DFT results

## Cd2BeO3 (Cmc21)
DFT (r2SCAN) results
largest Pockels coefficient: 3.25 pm/V
largest n3r: 32.0 pm/V
largest n3r over the permittivity along the field: 2.27 pm/V

## IrSi3As2 (P1)
DFT (r2SCAN) results
largest Pockels coefficient: 4.09 pm/V
largest n3r: 311 pm/V
largest n3r over the permittivity along the field: 14.5 pm/V

## NbPtGa (F4̄3m)
DFT (r2SCAN) results
largest Pockels coefficient: 3.48 pm/V
largest n3r: 382 pm/V
largest n3r over the permittivity along the field: 13.1 pm/V
refractive index: 4.787

## ZrAsO₄ (Cm)
DFT (r2SCAN) results
largest Pockels coefficient: 4.50 pm/V
largest n3r: 30.7 pm/V
largest n3r over the permittivity along the field: 3.25 pm/V

## wurtzite AlN
DFT (r2SCAN) results
largest Pockels coefficient: 2.39 pm/V
largest n3r: 21.6 pm/V
largest n3r over the permittivity along the field: 2.37 pm/V

## SrBe3O4 (P-62c)
DFT (r2SCAN) results
largest Pockels coefficient: 0.25 pm/V
largest n3r: 1.27 pm/V
largest n3r over the permittivity along the field: 0.16 pm/V

## shortite Na₂Ca₂(CO₃)₃
DFT (r2SCAN) results
largest Pockels coefficient: 2.98 pm/V
largest n3r: 11.0 pm/V
largest n3r over the permittivity along the field: 1.59 pm/V

## KZnSb (P-6m2)
r2SCAN and r2SCAN+rVV10 results
largest Pockels coefficient: 3.97 pm/V
largest n3r: 159 pm/V
largest n3r over the permittivity along the field: 10.6 pm/V

## Ag₃VSeS₃ (R3m)
r2SCAN and r2SCAN+rVV10 results
largest Pockels coefficient: 1.30 pm/V
largest n3r: 16.8 pm/V
largest n3r over the permittivity along the field: 2.83 pm/V

## Cd₄OS₃ (Pmn2₁)
DFT (r2SCAN) results
largest Pockels coefficient: 0.82 pm/V
largest n3r: 11.1 pm/V
largest n3r over the permittivity along the field: 1.08 pm/V

## Ba₂Y₃Si₂O₈F₅ (Pba2)
DFT (r2SCAN) results
largest Pockels coefficient: 1.11 pm/V
largest n3r: 5.50 pm/V
largest n3r over the permittivity along the field: 0.51 pm/V

## YBiTe3 (R3m)
r2SCAN and r2SCAN+rVV10 results
largest Pockels coefficient: 20.7 pm/V
largest n3r: 732 pm/V
largest n3r over the permittivity along the field: 46.6 pm/V